According to PBEsol on rescaled r²SCAN geometries, diffusion of interstitial carbon in titanium silicide TiSi₂ (Cmcm) (remark: not checked against measurements) has a migration energy for three-dimensional diffusion excluding zero-point energy of 1.89 eV and an activation energy for three-dimensional migration including r2SCAN zero-point energy of 1.84 eV.

At the PBEsol on rescaled r²SCAN geometries level, diffusion of interstitial argon in intermetallic RhAl (Pm3̄m) (remark: not checked against measurements; the small cell strains the interstitial, raising its energy; the small cell strains the saddle, raising its energy; a lower path may have been missed) shows a migration energy for three-dimensional diffusion excluding zero-point energy of 0.21 eV and an activation energy for three-dimensional migration including r2SCAN zero-point energy of 0.19 eV.

At the r²SCAN+rVV10 on rescaled r²SCAN geometries level, diffusion of interstitial phosphorus in nickel silicide Ni₃Si (Pm3̄m) (on the way P takes a site of Ni and pushes that atom out) (remark: not checked against measurements; the small cell strains the interstitial, raising its energy; the small cell strains the saddle, raising its energy; one hop wasn't confirmed by a DFT saddle, so a barrier may be higher) shows a migration energy for three-dimensional diffusion excluding zero-point energy of 0.56 eV and an activation energy for three-dimensional migration including r2SCAN zero-point energy of 0.54 eV.

According to RPBE on rescaled r²SCAN geometries, S migration by the interstitial mechanism in WN (Pm-3m) (at rest S takes a site of N and pushes that atom out) (remark: not checked against measurements; the lowest interstitial has a host atom off its site, which may take a high barrier to reach; in the undisturbed crystal it would dissolve less, bind to vacancies more strongly and perhaps move faster; a lower path may have been missed) has a migration energy for three-dimensional diffusion excluding zero-point energy of 4.16 eV and an activation energy for three-dimensional migration including r2SCAN zero-point energy of 4.14 eV.

At the r²SCAN level, diffusion of interstitial fluorine in ruthenium oxide RuO₂ (P4₂/mnm) (remark: not checked against measurements; run without spin, though r2SCAN would give the crystal moments; an unconverged hop may be higher; a lower path may have been missed) shows a migration energy for three-dimensional diffusion excluding zero-point energy of 0.78 eV and an Em (3D diffusion, with ZPE) of 0.77 eV.